Computed values

DFT-LDA gives multilayer WSe₂ (layers: 5, stacking: AbA BaB AcA CbC BcB) (sites lettered from the bottom, anions in capitals) (remark: not checked against measurements) a mean on-site electrostatic potential of layer 2 with respect to that of layer 1 (layers labeled from the bottom) of 12.1 mV, a mean on-site electrostatic potential of layer 3 with respect to that of layer 2 (layers labeled from the bottom) of -64.4 mV, a mean on-site electrostatic potential of layer 4 with respect to that of layer 3 (layers labeled from the bottom) of -63.9 mV and a mean on-site electrostatic potential of layer 5 with respect to that of layer 4 (layers labeled from the bottom) of -14.4 mV.

r2SCAN meta-GGA gives an isolated 1.09 nm thick (010) slab of orthorhombic Si1 Ti1 (space group Pnma, orthorhombic) (6 atomic layers) (remark: this method missed its lab check on elements' work functions) a WF of 3.95 eV.

PBEsol on HSE06 geometries gives Cr on Si's site in alpha-quartz SiO2 (space group P3221) (charge -2, spin 2, about C2 symmetry, nucleus: O with 1 Si at 1.56 Å and 1 Cr at 1.98 Å, 1.98 Å from the atom with the most spin, mean of 2 alike) a ¹⁷O A_iso of 3.38 MHz, an anisotropic part b of the ¹⁷O hyperfine interaction (A∥ = a_iso + 2b) of 1.06 MHz, a ¹⁷O quadrupole coupling constant of -2.93 MHz and a Voronoi atomic spin population ρ of 0.079 electrons.

r²SCAN+rVV10 predicts that tetragonal HfO₂ (P42/nmc) whose cation sites are 6.25% Gd and 3.12% Si and whose O sites are 1.56% vacant for charge compensation (stress-free, one quasi-random Hf29Gd2SiO63 cell) (remark: the tetragonal cell is distorted, and is tetragonal only on average) has an effective coordination of Gd atoms of 7.5, an average length of bonds to Gd of 2.339 angstrom, an effective coordination of Hf atoms of 6.6, an average length of bonds to Hf of 2.130 angstrom, an effective coordination of Si atoms of 4.0 and an average length of bonds to Si of 1.645 angstrom.

LAK predicts that TaPt2 (space group Cmcm) (r2SCAN structure, axes c < b < a) has a ballistic conductance per unit area across the (111) plane of 0.468 ×10¹⁵ S/m².

HISS predicts that an O vacancy near the interface of the (001) face of monoclinic HfO₂ on amorphous SiO₂ (2.5 Å into the monoclinic HfO2 from interface 1, total charge +2, reaction: H in the O vacancy + H on a nearby anion → the vacancy + H2) (remark: one path at one site in one model; not checked against measurements) has an Ea (forward) of 1.27 eV, a back-reaction barrier, Eb,rev of 0.74 eV and an energy difference between final and initial states, E_f − Ei of 0.53 eV.

r2SCAN meta-GGA predicts that an In atom (neighbours O at 2.08, 2.09, 2.13, 2.18 and 2.20 Å; nearest metal Ga at 2.88 Å; 2.38 Å from the defect) at an O vacancy (charge +2; the missing O was bonded to 1 In and 2 Ga; nearest metals Ga at 2.0 Å, In at 2.4 Å, Ga at 2.5 Å, Ga at 3.4 Å and Ga at 3.7 Å) in amorphous In-Ga mixed oxide with a molar In-to-Ga ratio of 1:5 (remark: not checked against measurements; a learned potential made the glass; the structure isn't a minimum in HSE06; includes a lasting rearrangement of the glass; without the cell's charged background, about 0.2 eV higher per unit of positive charge; with the core hole its sign may differ) has an In 1s binding energy shift without final-state effects, relative to the In average in the defect-free film of 0.63 eV and a defect-induced initial-state shift in the In 1s binding energy of the same atom of 0.55 eV.

LAK + defect scattering theory gives Ti on Al's site in CuAl2 (space group I4/mcm) (remark: not checked against measurements) an average residual resistivity per at.% over crystal directions, dilute limit of 11.2 μΩ cm per at.%.

PBE0-D3(BJ)/SMD//B3LYP-D4 predicts that Si–N bond cleavage in Si(NH₂)₃-NHSi(CH₃)₃ (a cluster model of SiCN) by HF together with H₃O⁺ in aqueous solution (3 further explicit waters, etchant at 1 mol/L, its parts already together, associative path) (remark: this method missed its lab check) has a relative Gibbs energy of the post-reaction complex (25 °C, separated reactants as zero) of -188.1 kJ mol⁻¹.

r2SCAN meta-GGA gives Ag on the Ti site (AgTi) in rutile TiO₂ (space group P4₂/mnm, tetragonal) (net spin 0 μB at charge -1 and 1 μB at charge -2, in a metastable form at charge -2) (remark: the spin is unsure; a lower electronic state was found; depends on the cell's size; such values missed their lab check) an energy released on relaxing charge state -1 from the equilibrium geometry of charge state -2 to its own of 0.77 eV, a Huang–Rhys factor S for relaxation in charge state -1 from the geometry of charge state -2 of 16, an accepting-mode phonon energy ħΩ for charge state -1, along the -1/-2 configuration coordinate of 38 meV, an energy released on relaxing charge state -2 from the equilibrium geometry of charge state -1 to its own of 0.88 eV, a Huang–Rhys factor S for relaxation in charge state -2 from the geometry of charge state -1 of 24 and an accepting-mode phonon energy ħΩ for charge state -2, along the -1/-2 configuration coordinate of 29 meV.

r2SCAN meta-GGA predicts that H interstitial in amorphous In-Ga-Zn-O (In:Ga:Zn = 1:2:1) (charge -1, as a hydroxyl whose O is bonded to Zn at 1.98 Å, Zn at 2.07 Å, with the next O 1.7 Å from H) (remark: a learned potential made the glass; this method's wavenumbers just missed their lab check) has a ν_O-H (harmonic) of 3501 cm⁻¹, a r(O–H) of 0.974 angstrom and a Bader charge on H of 0.60 e.

r2SCAN meta-GGA gives an O atom (neighbours In at 2.05 Å (which has 6 O), In at 2.14 Å (5 O), In at 2.17 Å (4 O); 2.58 Å from the defect) at an O vacancy holding two H (charge 0; as two H on metals; the missing O was bonded to 2 In and 2 Zn; nearest metals In at 2.2 Å, In at 2.2 Å, Zn at 2.6 Å, Zn at 3.1 Å and In at 3.7 Å) in a-In–Ga–Zn–O with cation ratio In:Ga:Zn = 2:1:2 (remark: not checked against measurements; a learned potential made the glass; with the core hole its sign may differ) an O 1s binding energy shift without final-state effects, relative to the O average in the defect-free film of -0.62 eV and a defect-induced initial-state shift in the O 1s binding energy of the same atom of -0.69 eV.